Computed values

With DFT-r2SCAN, we obtain for ScZr7 (space group Immm) a bulk modulus B of 85 GPa.

Calculations on La2Co2Zn3 (space group C2/m) with DFT-r2SCAN yield a bulk modulus B of 66 GPa.

With DFT-r2SCAN, we obtain for tetragonal SrRh4Sb2 (space group P4_2/mnm, #136) a bulk modulus B of 140 GPa.

With r²SCAN+rVV10, we obtain for triclinic C30H46 (space group P-1, #2) a bulk modulus B of 12 GPa.